Calculations on the splitting of surface-bound CH3OH into surface-bound CH3O and one H adatom on Ru(10-15) with C6H5C2H5 preadsorbed at an areal density of 1.8 nm⁻² (1.69 nm² cell, PhEt: ethylbenzene) with rev-vdW-DF2 (remark: not checked against measurements) yield a surface reaction energy ΔE, each adsorbate in its own cell of -1.07 eV. With r2SCAN+rVV10, we obtain for the etch step (*Ge)(*GeF)(*Si)SiF → (*Ge)(*Si)SiF2 + *Ge (F moving from its neighbour; once the site has reacted with 1 F2) on clean Si0.5Ge0.5(100) p(2×2) with asymmetric dimers (1.22 nm² surface cell) (remark: not checked against measurements; one random arrangement of the alloy) a reaction energy of 0.10 eV. With rev-vdW-DF2//r2SCAN+rVV10, we obtain for the reaction PHC(CH3)3* → PH* + H* + CH2C(CH3)2(g) (β-hydride elimination; the group's β H atom goes to a surface P atom that is bonded to its site) at two bonded surface atoms (Ga-PHC(CH3)3 and P-H) on otherwise clean GaP(110) surface (1.25 nm² surface cell) (remark: not checked against measurements) a reaction energy including product desorption of 1.58 eV, an energy of reaction to the adsorbed products (desorption not included) of 1.18 eV and a ΔE_des of the gaseous product of 0.41 eV. With HSE06-D3(BJ)//r2SCAN+rVV10, we obtain for the reaction CH3* + H* → CH4(g) (recombinative desorption) at two top atoms that face each other across a trough (Ge-CH3 and Sn-H) on otherwise H-covered Ge(110) (1.36 nm² cell) (remark: not checked against measurements) a reaction energy including product desorption of 1.03 eV, an energy of reaction to the adsorbed products (desorption not included) of 0.84 eV and a ΔE_des of the gaseous product of 0.19 eV. With HSE06-D3(BJ)//r2SCAN+rVV10, we obtain for the etch step (*NH)2(*O)SiF + HF(g) → (*NH)2SiF2 + *OH (HF breaking the Si-O back bond, with a neighbouring group of the surface as the proton's relay) on amorphous Si2N2O surface with 1.7 NH2/nm², 3.4 OH/nm² and 3.4 NH/nm² (1.18 nm² cell, at the silicon atom that initially has bonds of 1.59 Å to fluorine, 1.64 Å to oxygen and 1.69 and 1.71 Å to nitrogen and loses the 1.64 Å bond) (remark: not checked against measurements; its edge-sharing tetrahedra may be unusually reactive; one patch of a glass that a learned potential made; one site of one small amorphous model; the surface is metastable, as it has a lower form) an E(product) − E(separated reactants) of -0.61 eV. With RPBE//r2SCAN+rVV10, we obtain for the reaction CH3* + H* → CH4(g) (recombinative desorption) at two bonded surface atoms (Al-CH3 and As-H) on otherwise clean GaAs(110) surface (1.35 nm² surface cell) (remark: not checked against measurements) a reaction energy including product desorption of -0.39 eV, an energy of reaction to the adsorbed products (desorption not included) of -0.24 eV and a ΔE_des of the gaseous product of -0.15 eV. With HSE06-D3(BJ)//r2SCAN+rVV10, we obtain for the etch step (*Si)2(*SiCl)SiCl + HCl(g) → (*Si)(*SiCl)SiCl2 + *SiH (HCl breaking the Si-Si back bond; doped with As; As in place of a subsurface Si, two bonds from the site) on Si(100)-(2×1), with one Cl on each dimer atom (1.18 nm² cell) (remark: not checked against measurements; a state is metallic, and so sensitive to the k-mesh; for very heavy doping, and the dopant's effect is uncertain by about 0.1 eV; its electronic state is in doubt; other bonds change too; the product probably lies well above its usual form) an E(product) − E(separated reactants) of 0.88 eV. With rev-vdW-DF2, we obtain for the step from cyclo[CH2CH2CHCHCH2CHCHCH]* and O* (initial state) to cyclo[CCHCH2CH2CHCHCH2CH]* and OH* (final state) on the Pt(111) facet (remark: not checked against measurements) a surface reaction energy ΔE, each adsorbate in its own cell of 0.09 eV. Calculations on cyclo[CCCH2CH2CCCH2CH2]* → cyclo[CCCH2CH2CCCH2CH]* + H* on Ir(100) with rev-vdW-DF2 (remark: not checked against measurements) yield a surface reaction energy ΔE, each adsorbate in its own cell of -0.18 eV. With r2SCAN+rVV10//rev-vdW-DF2, we obtain for the surface reaction HCOOH_ads → COOH_ads + H_ads on Mo(110) with 4.5 × 10¹⁴ cm⁻² of preadsorbed N(CH3)2 (surface cell area 1.12 nm²) (remark: not checked against measurements; the layer rearranges into a higher form than its reference, and a lower one may exist) a surface reaction energy ΔE, each adsorbate in its own cell of -0.80 eV. With rev-vdW-DF2, we obtain for the reaction CH3N(CH3)CH2CH(O)N(CH3)CH3* → CH3N(CH3)CH2CHN(CH3)CH3* + O* on Co(0001) (remark: not checked against measurements) a surface reaction energy ΔE, each adsorbate in its own cell of -0.33 eV. With r2SCAN+rVV10//rev-vdW-DF2, we obtain for the reaction SiI3CH3* → SiI2CH3* + I* on Mo/Si-terminated tetragonal MoSi2(110) (remark: not checked against measurements) a surface reaction energy ΔE, each adsorbate in its own cell of -0.71 eV. With rev-vdW-DF2, we obtain for the reaction SiF3N(CH3)2* → N(CH3)2* + SiF3* on Si/Ti-terminated C54-TiSi2(131) (axes a < b < c) (remark: not checked against measurements) a surface reaction energy ΔE, each adsorbate in its own cell of -0.80 eV. Calculations on the reaction GeH4(g) → GeH3* + H* (dissociative adsorption) at the two atoms of one dimer (bare As and bare As) on β phase of the clean GaAs(001)-c(4×4) surface (at the center dimer of a dimer block, 1.28 nm² supercell) with r2SCAN+rVV10 (remark: not checked against measurements; other bonds change too) yield an energy of the product relative to the separated reactants of 0.55 eV. With rev-vdW-DF2//r2SCAN+rVV10, we obtain for the reaction O-BCl2* + H2O → O-BCl(OH)* + HCl (co-reactant's ligand exchange; following O-H* + BCl3 → O-BCl2* + HCl; the grafted B is bonded to one O and one OH of the surface) on amorphous InGaZnO4 with 6.9 OH per nm² (1.16 nm² cell) (remark: not checked against measurements; one patch of a glass that a learned potential made; the starting surface has a lower form) a best-site reaction energy including product desorption, from separated reactants to separated products (best of the sites found) of -0.35 eV. Calculations on CNH2(a) → CNH(a) + H(a) on Ti5Si3(0001)-Si/Ti with r2SCAN+rVV10//rev-vdW-DF2 (remark: not checked against measurements; run without spin, with rev-vdW-DF2's change with spin added; the program warned about an electronic state; an adsorbed atom has sunk below the surface) yield a surface reaction energy ΔE, each adsorbate in its own cell of -1.76 eV. Calculations on the reaction Mg-O + HCl → Mg-Cl + H-O of one molecule with one Mg-O bond in amorphous MgSiO3 (mean over 3 typical bonds) with r2SCAN on r2SCAN+rVV10 geometries (remark: the same calculation in r2SCAN+rVV10 missed its lab check on reaction energies; a learned potential made the glass; the search is unsure in glasses with a metal; many such bonds gave no path; includes a settling of the glass itself; at some sites it includes a lasting rearrangement of the glass; at some sites it includes a settling of the glass itself) yield a product-state energy with the free molecule plus empty glass as the zero of energy (negative = more stable) of 0.55 eV. Calculations on the reaction O-H* + O-Hf(OtBu)3* → (O)2Hf(OtBu)2* + tBuOH (later ligand exchange; following O-H* + Hf(OtBu)4 → O-Hf(OtBu)3* + tBuOH; the grafted Hf is bonded to two O of the surface) on hydroxylated monoclinic HfO2(-111), with 2.3 terminal OH and 2.3 bridging OH per nm² (1.31 nm² cell) with rev-vdW-DF2//r2SCAN+rVV10 (remark: not checked against measurements; may be largely strain; other bonds change too) yield a reaction energy including product desorption of 1.92 eV and a ΔE_des of the gaseous product of 0.70 eV. Calculations on the reaction Si-Si + HBr → Si-Br + H-Si of one molecule with one Si-Si bond in glassy SiO_x at x = 1.75 (Si40O70 structural model) (single site chosen for a low-energy TS: bond length 2.37 Å, Si under attack bound to 3 O and 1 Si, departing Si bound to 3 O and 1 Si with angles of 107°, 110° and 112° to that bond) with PBE0-D3(BJ) on r2SCAN+rVV10 geometries (remark: the same calculation in r2SCAN+rVV10 missed its lab check on reaction energies; the glass is a bond-switching model) yield a product-state energy with the free molecule plus empty glass as the zero of energy (negative = more stable) of -0.87 eV. With RPBE//r2SCAN+rVV10, we obtain for the etch step (*O)3Si(OH) + HF(g) + NH3(g) → (*O)3SiF + H2O(g) + NH3(g) (HF replacing OH, with NH3 as the proton's relay) on α-cristobalite SiO2(101) with 4.9 single silanols per nm² (1.63 nm² cell) (remark: not checked against measurements) a reaction energy from the separated reactants to the separated products of -0.43 eV, a reaction energy with products still adsorbed, relative to the separated reactants of -0.96 eV and a desorption energy (E_des) of both product molecules of 0.52 eV. Calculations on the reaction NH2* → NH* + H* (ligand's decomposition on a metal; following NH3 → NH2* + H) on bare W(110) (1.13 nm² cell) with r2SCAN+rVV10 (remark: not checked against measurements) yield a reaction energy (ΔE_rxn) of -1.08 eV and a reaction energy for forming the product at the most favorable site found of -1.14 eV. With optB88-vdW//rev-vdW-DF2, we obtain for cleavage of the ring–SiI bond in cyclo[C(CH2CH3)(SiI)CHCHCHCH]*, giving (EtCp)* and SiI*, on the (010) face of NiSi terminated by Ni/Si (axes b < a < c) (remark: not checked against measurements) a surface reaction energy ΔE, each adsorbate in its own cell of -0.39 eV. Calculations on the elementary step SiBr2I2* → SiBrI2* + Br* on the Si-terminated (210) surface of HfSi (cell with b < c < a) with optB88-vdW//rev-vdW-DF2 (remark: not checked against measurements; an adsorbate has partly split) yield a surface reaction energy ΔE, each adsorbate in its own cell of -0.46 eV. With r2SCAN+rVV10//rev-vdW-DF2, we obtain for cyclo[C(CH3)CH2CH2CH2CH2]* + * → cyclo[C(CH3)CH2CH2CH2CH]* + H* on Al-terminated ZrAl3(110) in the D0_23 structure (remark: not checked against measurements) a surface reaction energy ΔE, each adsorbate in its own cell of 0.08 eV.